amorphous SiO2 surface with an OH density of 4.1 nm⁻², reaction O-H* + Hf(MeCp)2Me2 → O-Hf(MeCp)2Me* + CH4 (Hf(MeCp)2Me2 = dimethylbis(methylcyclopentadienyl)hafnium) at a full inhibitor layer of acetic acid (bound by AcOH + OH* → C2H3O2* + H2O; 3.4 per nm²), less one molecule per cell,, 1.45 nm² slab cell, gas phase at 10 Pa by transition-state theory on optB88-vdW//r²SCAN+rVV10 (remark: not checked against measurements; an unconfirmed saddle; one patch of a glass that a learned potential made; the separated products may be too high; the slab has a lower form; with estimated vibrations) => log10 of the net rate per site in s⁻¹, ignoring competing reactions (150 °C) 0.8, log10 of the net rate per site in s⁻¹, ignoring competing reactions (250 °C) 0.0, log10 of the net rate per site in s⁻¹, ignoring competing reactions (350 °C) -0.5